Computed values

According to LDA, an SnS-type monolayer of Sn2STe (Sn and S above, Sn and Te below) (in a form that is relaxed from a start with the two planes slid opposite ways, and the metals close together between the chalcogens, on the polar form's lattice) (remark: not checked against measurements; the gap closes away from the polar form, so it's sensitive to the k-mesh) has an E − E_polar of 100.94 meV per 4-atom cell.
According to PBEsol ΔSCF on r2SCAN+rVV10 geometries, an F atom (in F5W; bonded to W; accepting an H bond from N, accepting an H bond from O; one of 4 alike) of reacted WF6 (split into F5H2NW (with NH2 from the slab, on Hf and O) and F (on Hf)) on aminated (001) surface of monoclinic HfO2 with 3.8 bridging NH2 and 3.8 bridging OH groups per nm² (adsorption density 0.95 nm⁻²) (remark: not checked against measurements; the surface is metastable, as it has a lower form; other products may be lower) has a ΔBE(F 1s) vs. F bonded to W in WF6(g) of -3.60 eV.
At the r2SCAN+rVV10 level, the band of the bend of OH bonded to Hf and Si (one mode per cell) at the reacting site after the step O-Hf(NEtMe)(OH)2* + H2O → O-Hf(OH)3* + HNEtMe (earlier: Hf(NEtMe)4 binds at O-H and loses NEtMe as HNEtMe, then H2O replaces the grafted group's NEtMe with OH, releasing HNEtMe (twice)) on α-cristobalite SiO2(101) with 4.9 single silanols per nm² (1.6 nm² cell) (remark: such values missed their lab check in r2SCAN+rVV10; the product may have lower forms) shows a harmonic vibrational wavenumber ν̃ of 1009 cm⁻¹.
At the RPBE-D3//r2SCAN+rVV10 level, TaCl5/r-TiO2(110) (clean) (coverage 0.87 per nm², reacted: split into TaCl4 (on O and Ti) and Cl (on Ti), 1 Ta-Cl bond opened) (remark: not checked against measurements; depends on the slab's thickness; other products may be lower) shows a reactive adsorption energy from the gas (negative if exothermic) of -2.19 eV.
According to HSE06 on r2SCAN+rVV10 geometries, Ba/W co-doped tetragonal Hf0.5Zr0.5O2 (P42/nmc) with 6.25% Ba and 6.25% W on the cation sites (cell and ions relaxed to zero stress, single Hf14Zr14Ba2W2O64 SQS cell) (remark: not checked against measurements; the tetragonal cell is distorted, and is tetragonal only on average) has a highest occupied energy level vs. that of the polar Pca2_1 polymorph, aligned on the anions of -0.12 eV and an E_CBM − E_CBM(polar Pca21 phase), aligned at the anions of 0.29 eV.
According to DD-PBE0 on HSE06 geometries, the F interstitial complexed with Cl substituting for O (F(i)–Cl(O)) in monoclinic ZrO2 (P2_1/c) (charge +1, spin 1/2, on the O site with 3 Zr at a mean 2.09 Å, about C1 symmetry, nucleus: O with 3 Zr at 2.05 to 2.16 Å, 4.6 Å from the atom with the most spin) (remark: this charge is never the stable one) has an a_iso(¹⁷O) of -6.48 MHz, a ¹⁷O dipolar hyperfine coupling T (A∥ = a_iso + 2T) of -6.74 MHz, a quadrupolar coupling constant χ of oxygen-17 of -0.94 MHz and a net unpaired spin inside the atomic Voronoi polyhedron of 0.040 electrons.
According to DD-r2SCAN, an O-site vacancy complexed with Ga substituting for Zn (VO–GaZn) in wurtzite ZnO (total spin moment of 0 μB in the +3 charge state and 1 μB in the +2 charge state, with a metastable structure in the +3 charge state) (remark: one charge is never the lowest (negative U); the pair isn't bound at some charges) has a generalized coordinate change ΔQ, charge states +3/+2 of 5.75 amu^½ Å and a max. atomic displacement, +3/+2 of 0.55 Å.
At the HSE06 level, Al on B's site next to C on B's site in h-BN (P63/mmc) (at the measured lattice, charge 0, spin 1/2, about C1 symmetry, nucleus: B with 3 N at 1.43 to 1.44 Å, 2.47 Å from the atom with the most spin) shows a ¹¹B quadrupolar coupling constant C_Q of 3.50 MHz, an asymmetry parameter η of 0.05, a net unpaired spin inside the atomic Voronoi polyhedron of 0.033 electrons, a l = 0 projected spin population in the atom's PAW sphere of 0.001 electrons and a net p-electron spin within the atom's projector augmented-wave sphere of 0.017 electrons.
At the DD-r2SCAN level, Si on C's site next to vanadium (V, which isn't a vacancy) on Si's site in 4H-SiC (P63mc) (in its lowest form at each charge) (remark: not checked against measurements) shows a relaxation volume in charge state +1 with the Fermi level at the valence band maximum of 15.0 Å³, a relaxation volume (charge state +1, electron reservoir at the CBM) of 15.5 Å³, a change in formation energy per unit tensile biaxial strain in the (001) plane for charge state +1 with the Fermi level at the valence band maximum of -573 meV/% and a dE_f/dε (uniaxial stress ∥ [100], tensile ε > 0, q = +1, E_F = E_VBM) of -229 meV/%.
According to ωB97M-V//r2SCAN+rVV10, WF6 on an initially clean (110) surface of GaP (adsorbed without dissociation, 0.80/nm²) (remark: the same calculation in r2SCAN+rVV10 missed its lab check) has a binding energy to the surface (negative if bound) of -0.74 eV.
At the rev-vdW-DF2 level, the decomposition of surface-bound N2H4 to surface-bound NH2NH and H on Mo(321) with 3.0 coadsorbed (CH3)3CN per nm² (A = 1.67 nm²) (remark: not checked against measurements; the layer rearranges into a lower form than its reference; the layer has a lower arrangement that the search missed; the search may have missed a lower arrangement of the layer) shows a ΔE_rxn (species adsorbed separately) of -1.15 eV.
At the LAK on r2SCAN geometries level, a Zn atom (neighbours O at 2.01, 2.02, 2.04 and 2.07 Å; H at 1.69 Å; nearest metal Ga at 2.76 Å; 1.69 Å from the defect) at interstitial H (charge -1; as H on metal; nearest metals Zn at 1.7 Å, Ga at 1.7 Å, Zn at 2.5 Å, Zn at 2.9 Å and Zn at 3.1 Å) in In-Ga-Zn oxide (amorphous, 1:3:6 metal atomic ratio) (remark: such values missed their lab check; a learned potential made the glass; usually not the lowest form at this charge) shows a nuclear quadrupole coupling constant C_Q of ⁶⁷Zn of 12.4 MHz and an electric field gradient asymmetry parameter of 0.48.
At the binary-encounter-Bethe (BEB) theory on G0W0 levels//ωB97X-D3(BJ) level, gaseous Mo(allyl)3 (name: tris(allyl)molybdenum) (remark: not checked against measurements) shows a ⟨σ_ion v⟩ for Maxwellian electrons at kT_e = 2 eV of 2.3e-15 m³/s, a ⟨σ_ion v⟩ for Maxwellian electrons at kT_e = 3 eV of 1.3e-14 m³/s, a ⟨σ_ion v⟩ for Maxwellian electrons at kT_e = 5 eV of 6.2e-14 m³/s and a ⟨σ_ion v⟩ for Maxwellian electrons at kT_e = 10 eV of 2.6e-13 m³/s.
According to DD-r2SCAN, Ca on Y's site next to Ge on Y's site in cubic Y2O3 (Ia-3) (in its lowest form at each charge) (remark: not checked against measurements) has a relaxation volume in charge state +2 with the Fermi level at the valence band maximum of -3.0 Å³ and a relaxation volume (charge state +2, electron reservoir at the CBM) of 6.3 Å³.
According to PBEsol, a single niobium adatom at an A-type step, with its square microfacet, on Re(0001) has an energy at the lower step edge relative to the terrace of -1.168 eV.
According to optB86b-vdW on r2SCAN geometries, Cd dissolved in orthorhombic IrSi (Pnma) (chemical-potential range limited by precipitation of the pure elements or by vacancies forming spontaneously, without other compounds as competing phases) (remark: the same calculation in r2SCAN missed its lab check; this route is in doubt) has an Ir-rich equilibrium activation enthalpy of diffusion via V_Si, with its most stable site as the zero of energy of 3.12 eV and an equilibrium activation energy for diffusion by the Si vacancy mechanism, relative to its most stable site (Si-rich limit) of 6.75 eV.
According to r2SCAN+rVV10, the band of the symmetric Rh-C stretch of CH3 bonded to three Rh (one mode per cell) at the reacting site after the step InMe3 → InMe2* + Me* on bare Rh(111) (1.0 nm² cell) (remark: the product may have lower forms) has an average bond length for the stretching mode of 2.248 Å and a Cartesian interatomic force constant along the bond of 2.2 eV/Å².
At the r2SCAN level, an O atom (bonded to 3 Ga; 2.83 Å from the defect) at an O vacancy (charge 0; the missing O was bonded to 3 Ga; nearest metals Ga at 1.6 Å, Ga at 1.7 Å, Ga at 2.3 Å, Ga at 3.2 Å and Ga at 3.3 Å) in amorphous Ga-Zn oxide (Ga:Zn = 5:1) (remark: such values missed their lab check; a learned potential made the glass; includes a lasting rearrangement of the glass) shows a ¹⁷O C_Q of 5.83 MHz and an electric field gradient asymmetry parameter of 0.39.
According to r2SCAN, monoclinic (P21/c) Hf0.5Zr0.5O2 with Al on 3.12% of the cation sites and H on 1.56% of the anion sites (stress-free, one quasi-random Zr16Hf15AlO63H cell) (remark: not checked against measurements) has an energy relative to the polar orthorhombic Pca2_1 phase of -51.8 meV per formula unit.
According to HSE06, the H interstitial complexed with W substituting for Hf (H(i)–W(Hf)) in ordered Hf0.5Zr0.5O2 (Pc) (polar orthorhombic phase, Hf and Zr in alternate (001) planes, charge -1, spin 1, about C1 symmetry, nucleus: W with 1 H at 1.70 Å and 6 O at 2.05 to 2.20 Å, part of the defect and with the most spin) has a net unpaired spin inside the atomic Voronoi polyhedron of 1.461 electrons, a l = 0 projected spin population in the atom's PAW sphere of 0.083 electrons, a net p-electron spin within the atom's projector augmented-wave sphere of 0.005 electrons, a d-orbital spin population in the atom's PAW sphere of 1.427 electrons and a f-orbital spin population in the atom's PAW sphere of 0.001 electrons.
According to PBEsol, an isolated F adatom on Ru(10-10) has a d_min(adatom–Ru) at the saddle point of the lowest-energy hopping path of 1.92 Å, a height above the topmost atom of the clean surface at the saddle point of the lowest-barrier hop of 1.91 Å, a Bader charge in the transition state (TS) of the easiest hop of -0.59 e and an absolute Hirshfeld spin moment of the adatom at the saddle point of the easiest hop of 0.00 μ_B.
At the r2SCAN+rVV10 level, Mn_3 on O-terminated TiN(111), O filling every site of the next N layer (remark: an idealized termination; this method missed its lab check; reactions weren't searched for, so a lower one may exist) shows a ΔE (surface-bond-breaking vs lowest-energy intact configuration) of 0.05 eV.
At the r2SCAN+rVV10 level, the etch step NF3(g) → 2 F (each on 3 Ta) + NF (on 3 Ta) (NF3 breaking its N-F bond) on clean Ta-terminated θ-TaN(0001) (cell area 0.89 nm²) (remark: the surface is metastable, as it has a lower form) shows a q_Bader(N, reacting atom) at the TS of 0.57 e and a q_Bader(F, reacting atom) at the TS of -0.35 e.
At the r2SCAN on HSE06 geometries level, Si on Al's site next to a vacancy of N in wurtzite AlN (P63mc) (charge -3, spin 1/2, about Cs symmetry, nucleus: N with 4 Al at 1.80 to 2.17 Å, 2.97 Å from the atom with the most spin) (remark: in a test radical the isotropic part was over 25% off the all-electron value) shows an isotropic ¹⁴N hfcc of 7.86 MHz and a dipolar hyperfine coupling T of ¹⁴N (A∥ = A_iso + 2T) of 1.53 MHz.